Calculated properties

With DFT-HSE06, we obtain for tetragonal Ga3P2As (#119) a computed band gap of 2.16 eV.

Calculations on orthorhombic HfIr2Ga (#69) with vdW-DF-cx yield a density of states within about 0.4 eV of the Fermi level of 0.231 states/eV per atom.

With DFT-PBEsol, we obtain for tetragonal Cs2NaNbSe4 (#121) a formation energy of -1.04 eV per atom.

With MACE-MPA-0 (machine-learned potential), we obtain for hexagonal Hf4SbC2As (#187) a lowest optical phonon at the zone centre (negative if imaginary) of 58.86 cm⁻¹.

With DFT-PBEsol, we obtain for tetragonal Mg3SnTe4 (#123) (remark: without LO-TO splitting) a highest zone-center phonon frequency of 207 cm⁻¹.

With SevenNet-0 (machine-learned potential), we obtain for rhombohedral RbAlC2O6 (#148) (remark: without LO-TO splitting) a highest zone-center phonon frequency of 1391 cm⁻¹.

Calculations on trigonal SrZnCdF6 (#149) (biaxial ε∥ = -1%, (0001) plane) with DFT (LDA) yield a volume of 14.4 Å³ per atom.

With DFT-HSE06, we obtain for antiperovskite Co3MgC a computed band gap of 0.00 eV.